Calculated properties

scheelite-type NaO4I, biaxial ε_∥ = +0.5%, (001) plane by DFT (PBEsol) → strain-induced change in total energy 0.023 meV/atom, half-trace of the in-plane stress tensor (compression negative) 0.301 GPa
Rb2AgBiF6 (space group Fm-3m) by hybrid DFT (HSE06) → volumetric mass density 4.897 g/cm^3, average nearest-neighbor distance 2.476 Å, lattice constant a 9.346 Å, avg. NN distance at the Bi site (6 neighbors) 2.245 Å
Ag2In3Sn (space group C2/m) by DFT (PBEsol) → atomic volume 22.0 Å³/atom
PbCdSe2 (space group P4/mmm) by hybrid DFT (HSE06) (remark: doubtful: it includes the strain energy of another functional's geometry) → ΔH_f -0.20 eV per atom